Calculated properties

| formula | system | theory | remark | stretched Si-Cl bond length in the TS geometry (bond breaking) [Å] | absolute value of the transition-state imaginary frequency, frozen slab [cm⁻¹] | q_Bader(ads) at the TS [e] | zero-point energy correction to the forward activation energy [eV] |
|---|---|---|---|---|---|---|---|
| reaction SiHCl3* → SiHCl2* + Cl* on Si-terminated tetragonal MoSi2(112) precovered with 3.6 (Cp) per nm² | cell cross-section 1.65 nm^2 | rev-vdW-DF2 | the barrier may be too high, as the path starts above the reactants' lowest state; the layer rearranges into a higher form than its reference, and a lower one may exist; the search may have missed a lower arrangement of the layer; DFT didn't follow the whole path | 2.11 | 125 | -0.35 | -0.01 |
| the reaction SiClN(C(CH3)(NCH3))(CH3)* → SiN(C(CH3)(NCH3))(CH3)* + Cl* on Ni/Si-terminated NiSi(010) (axes b < a < c) | - | rev-vdW-DF2 | - | 2.45 | 89 | -0.55 | 0.02 |
| reaction Si2Cl6* → SiCl2SiCl3* + Cl* on Si-terminated PtSi(011) (axes b < a < c) precovered with 5.7 Cl per nm² | cell cross-section 1.58 nm^2 | rev-vdW-DF2 | the surface itself rearranges; DFT didn't follow the whole path | 2.21 | 16 | -0.33 | -0.02 |
| SiCl3I* dissociation to SiCl2I* and Cl* on C54-phase TiSi2(131) with mixed Si/Ti termination (indexed with a < b < c) | - | rev-vdW-DF2 | it probably has a faster way to split; further bonds break past the saddle | 2.72 | 13 | -1.03 | -0.01 |
| Si2Cl6* → SiCl2SiCl3* + Cl* on Ni-precovered, Si-terminated NiSi2(111) (15.6 Ni/nm²) | cell cross-section 1.15 nm^2 | rev-vdW-DF2 | the saddle is mainly another motion than the bond's breaking | 2.10 | 76 | -0.22 | -0.01 |